Simulation summary

Crystal & Space group & Case & Theory & Remark & Formation energy with Fermi level in mid gap [eV] \\
\hline
lanthanum aluminium oxide (LaAlO$_{3}$) & Cmcm & $\mathrm{F_{O}}$, Wyckoff position 8f (0, 0.31, 0.09), at the chemical potential limit most favorable to the defect & r2SCAN with HSE06 band edges & further charges may be stable & -0.80 \\
hexagonal digallium trisulfide & - & $\mathrm{S_{i}}$, optimal growth conditions for forming the defect & r2SCAN with HSE06 band edges & - & 1.73 \\
BN$_{3}$Sr$_{3}$ & P4/mmm & $\mathrm{Co_{Sr}}$, 1a site at x = 0, y = 0, z = 0, growth conditions giving the lowest defect formation energy & r2SCAN with HSE06 band edges & - & 2.32 \\
ordered Hg$_{0.75}$Cd$_{0.25}$S & Pmn2$_{1}$ & $\mathrm{F_{S}}$, 2a site at x = 0, y = 0.83, z = 0.13, growth conditions giving the lowest defect formation energy & r2SCAN+rVV10 with HSE06 band edges & - & 0.51 \\
silver hexaselenohypodiphosphate (Ag$_{2}$PSe$_{3}$) & P2$_{1}$2$_{1}$2$_{1}$ & $\mathrm{As_{Se}}$, 4a site at x = 0.21, y = 0.88, z = 0.74, growth conditions giving the lowest defect formation energy & r2SCAN with HSE06 band edges & - & 0.57 \\
Cu$_{2}$O$_{2}$Sr & I4$_{1}$/amd & $\mathrm{Sr_{Cu}}$, optimal growth conditions for forming the defect & r2SCAN with HSE06 band edges & further charges may be stable & 2.04 \\
IrPSb & P2$_{1}$/c & $\mathrm{O_{P}}$, optimal growth conditions for forming the defect & r2SCAN with HSE06 band edges & further charges may be stable & 2.65 \\
wurtzite-derived Mg$_{2}$N$_{3}$Sb & - & $\mathrm{Si_{Sb}}$, host decomposition products as atomic reservoirs & r2SCAN with HSE06 band edges & - & 1.62 \\
Cu2HgSiS4 & Pmn21 & S vacancy, site 2a at 0 0.36 0.09, in the growth that favours it most & r2SCAN with HSE06 band edges & - & 1.33 \\
BT2 (BaTi$_{2}$O$_{5}$) & Pnma & $\mathrm{Fe_{Ti}}$, Wyckoff position 4c at (0.27, 0.25, 0.9), growth conditions giving the defect its lowest formation energy & r2SCAN with HSE06 band edges & - & 0.92 \\
Ga7AlSb8 & F-43m & C on Sb's site, site 16e at 0.37 0.37 0.37, in the growth that favours it most & r2SCAN+rVV10 with HSE06 band edges & - & 2.03 \\
AlSr$_{2}$Te$_{5}$Y & Cmc2$_{1}$ & $\mathrm{Y_{Sr}}$, 4a site at x = 0, y = 0.12, z = 0.36, growth conditions giving the lowest defect formation energy & r2SCAN+rVV10 with HSE06 band edges & further charges may be stable & 0.12 \\
CsPrS$_{2}$ & R$\bar{3}$m & $\mathrm{H_{i}}$, optimal growth conditions for forming the defect & r2SCAN+rVV10 with HSE06 band edges & - & 1.31 \\
ordered Sr$_{0.25}$Ca$_{0.75}$O & Pm$\bar{3}$m & $\mathrm{F_{O}}$, 3d site at (0.5, 0, 0), at the chemical potential limit giving the lowest defect formation energy & r2SCAN with HSE06 band edges & - & -0.85 \\
BeMgP$_{4}$Sn$_{2}$ & I$\bar{4}$ & $\mathrm{Al_{Sn}}$, 2b (0 0 0.5), allowed μ$_{i}$ giving the lowest defect E$_{form}$ & r2SCAN with HSE06 band edges & further charges may be stable & 0.45 \\
wurtzite CdS & P63mc & In on Cd's site, in the growth that favours it most & r2SCAN+rVV10 with HSE06 band edges & further charges may be stable & -0.54 \\